We ran optB88-vdW on a neutral scandium-on-silver antisite (Sc_Ag) in ScZrIrAg (F-43m, No. 216) (supercell size: 32 atoms) and found that its density of states within about 0.4 eV of the Fermi energy is 0.883 states/eV per atom. We ran AM05 on substitutional gold on the cobalt site (Au_Co) in A15 V3Co (1 in every 8 substituted) and found that its density of states within about 0.4 eV of the Fermi energy is 1.181 states/eV per atom. When substitutional indium on the vanadium site (In_V) (site 1 of 2) in V4GaSiN2 (P-6m2, No. 187) (1 in every 16 substituted) is calculated with r2SCAN-L, the density of states within about 0.4 eV of the Fermi energy is 0.743 states/eV per atom. When A15 Ta3Au is calculated with optPBE-vdW, the density of states within about 0.4 eV of the Fermi energy is 1.138 states/eV per atom. When rock salt neptunium monophosphide is calculated with BEEF-vdW, the density of states within about 0.4 eV of the Fermi energy is 2.547 states/eV per atom, the spin polarization near E_F is 88.29 % and the maximum spin magnetic moment on a single atom is 3.595 Bohr magnetons. Measurements on NpP (Fm-3m) find an ordered moment of 1.8 μB (NaCl type, for Np, smaller of two moments in 3+3- structure). We ran HSE06+D3(BJ) on substitutional oxygen on the fluorine site (O_F) (site 4 of 6) in Ta2AgF12 (P-1, No. 2) (1 in every 24 substituted) and found that its density of states within about 0.4 eV of the Fermi energy is 0.094 states/eV per atom. When the neutral titanium self-interstitial (Ti_i) in Ti8N3O (C2/m, No. 12) (supercell size: 36 atoms) is calculated with GGA-PBEsol, the density of states within about 0.4 eV of the Fermi energy is 0.698 states/eV per atom. We ran MS-PBEl on ScZr3N (Pm-3m, No. 221) and found that its density of states within about 0.4 eV of the Fermi energy is 0.892 states/eV per atom. When substitutional calcium on the tin site (Ca_Sn) in ζ′-Au5Sn (1 in every 4 substituted) is calculated with r2SCAN+SOC, the density of states within about 0.4 eV of the Fermi energy is 0.280 states/eV per atom. When substitutional hafnium on the zirconium site (Hf_Zr) (3-fold site) in Zr3GeN2 (P63/mmc, No. 194) (1 in every 18 substituted) is calculated with r²SCAN, the density of states within about 0.4 eV of the Fermi energy is 0.331 states/eV per atom. We ran optPBE-vdW on A15 Ta3Sn and found that its density of states within about 0.4 eV of the Fermi energy is 1.020 states/eV per atom. We ran rev-vdW-DF2 on substitutional vanadium on the molybdenum site in TaWMoP3 (P-6m2, No. 187) (1 in every 6 substituted) and found that its density of states within about 0.4 eV of the Fermi energy is 0.431 states/eV per atom.